First-principles data

Compound & Symmetry & System & Functional & Result \\
\hline
ZrTi$_2$Ru & P4mm, No. 99 & - & DFT-LDA & density of states within about 0.2 eV of the Fermi energy 1.318 states/eV per atom; Fermi-surface average of v$_F$ 2.694 10⁵ m/s \\
ScTiMo4 & F-43m & on the lattice of ScHfMo4 & r²SCAN & density of states within about 0.2 eV of the Fermi energy 0.787 states/eV per atom; orientationally averaged unscreened plasma frequency 4.838 eV; product of resistivity and electron mean free path, averaged over directions 10.51 10⁻¹⁶ Ω m² \\